- wurtzite aluminum nitride, complex of B substituting for Al and Si substituting for Al, in its lowest form at each charge: DD-r2SCAN (remark: not checked against measurements) relaxation volume (charge -1, Fermi level at the valence band top) -4.7 Å³, relaxation volume (charge -1, Fermi level at the conduction band bottom) -11.7 Å³, slope of the formation energy with tensile biaxial strain in the (001) plane (charge -1, Fermi level at the valence band top) -1 meV/%, slope of the formation energy with tensile strain under uniaxial stress along [100] (charge -1, Fermi level at the valence band top, minimum over orientations) -61 meV/%, slope of the formation energy with tensile strain under uniaxial stress along [100] (charge -1, Fermi level at the valence band top, maximum over orientations) 92 meV/%
- fluorite-type cobalt disilicide (Fm$\bar{3}$m), averaged over orientations, single crystal with fully diffuse surfaces: PBEsol + a Boltzmann size-effect model (remark: not checked against measurements; its bulk resistivity comes from a calculation that missed its lab check) thin-film resistivity at 295 K (5 nm thick) 17.7 μΩ cm, thin-film resistivity at 295 K (10 nm thick) 13.4 μΩ cm, thin-film resistivity at 295 K (20 nm thick) 11.1 μΩ cm, thin-film resistivity at 295 K (50 nm thick) 9.71 μΩ cm
- an O vacancy holding one H in amorphous InGaZnO4 of low density (5.24 g/cm³): HISS (remark: a learned potential made the glass; not checked against measurements) standard deviation over sites of the reaction energy per H of filling the vacancy from H2 gas (charge 0 when empty and +1 when filled, Fermi level at the conduction band minimum) 0.49 eV, standard deviation over sites of the reaction energy per H of filling the vacancy from H2 gas (charge +2 when empty and +1 when filled, Fermi level at the conduction band minimum) 0.50 eV
- NH$_2$/NH-terminated amorphous Si$_3$N$_4$ (4.3 NH$_2$/nm², 4.3 NH/nm²), reaction N-H* + MoO2Cl2 → N-MoO2Cl* + HCl at a full inhibitor layer of benzenethiol (bound by PhSH + NH2* → C6H5S* + NH3; 3.4 per nm²), less one molecule per cell,, 1.16 nm² cell: optB88-vdW//r2SCAN+rVV10 (remark: not checked against measurements; its edge-sharing tetrahedra may be unusually reactive; one patch of a glass that a learned potential made; other bonds change too; the slab has a lower form) reaction energy (from the separated reactants to the adsorbed products) -0.69 eV, reaction energy (from the separated reactants to the separated products) 0.04 eV
- hydrogen interstitial defect in amorphous In-Ga-Zn oxide of metal composition In:Ga:Zn = 1:4:1, 174-atom sample no. 7: HISS + transition-state theory with r2SCAN prefactors (remark: a learned potential made the glass; the activation energy is too high, to judge by measurements) log10 of the defect's diffusivity in cm²/s (at 100 °C, Fermi level at the conduction band minimum, with trapping at charge -1) -21.8, log10 of the defect's diffusivity in cm²/s (at 200 °C, Fermi level at the conduction band minimum, with trapping at charge -1) -17.5, log10 of the defect's diffusivity in cm²/s (at 300 °C, Fermi level at the conduction band minimum, with trapping at charge -1) -14.8, log10 of the defect's diffusivity in cm²/s (at 400 °C, Fermi level at the conduction band minimum, with trapping at charge -1) -12.8
- amorphous HfO$_2$ with 6.7 OH/nm², reaction Hf(NEtMe)4 → HfC12H32N4(H)* (in which the surface's O-H bond parts, with what it took from the surface in brackets; Hf(NEtMe)4 = tetrakis(ethylmethylamido)hafnium) at a full inhibitor layer of trimethoxy(propyl)silane (bound by Si(nPr)(OMe)3 + H* → SiC5H13O2* + CH4O; 2.5 per nm²), less one molecule per cell,, 1.19 nm² cell: rev-vdW-DF2//r2SCAN+rVV10 (remark: not checked against measurements; one patch of a glass that a learned potential made) transition-state energy (relative to the separated reactants) -0.30 eV, shift of the transition-state energy by the inhibitor (inhibited less uninhibited surface, each at its best site) 0.93 eV, reaction energy (from the separated reactants to the adsorbed products) -0.54 eV
- free-standing (011) slab of polar orthorhombic (Pca21) Hf$_{0.5}$Zr$_{0.5}$O$_2$ with 8 cation layers, polar axis c, Hf and Zr in alternate planes, with 4 H2O taken up on each face and 1 × (H⁺ taken off on the positive face and H⁺ added on the negative face) per 37 Å² cell: r2SCAN+rVV10 (remark: not checked against measurements) spacing between cation layers 1 and 2 (counted from the polarization's positive face) 1.639 Å, spacing between cation layers 2 and 3 (counted from the polarization's positive face) 1.856 Å, spacing between cation layers 3 and 4 (counted from the polarization's positive face) 1.755 Å, spacing between cation layers 4 and 5 (counted from the polarization's positive face) 1.808 Å, spacing between cation layers 5 and 6 (counted from the polarization's positive face) 1.767 Å, spacing between cation layers 6 and 7 (counted from the polarization's positive face) 1.817 Å
- reaction Ir(acac)(CO)2(g) + 15/4 O2(g) → Ir(s) + 3 CO2(g) + 4 CO(g) + 2 H2(g) + 3/2 H2O(g), acac: acetylacetonate: optB88-vdW//rev-vdW-DF2 (remark: this method missed its lab check, putting depositions too far uphill) electronic reaction energy -11.06 eV, reaction free energy with each gas at 1 bar (200 °C) -15.38 eV, reaction free energy with each gas at 1 bar (300 °C) -16.17 eV, reaction free energy with each gas at 1 bar (400 °C) -16.95 eV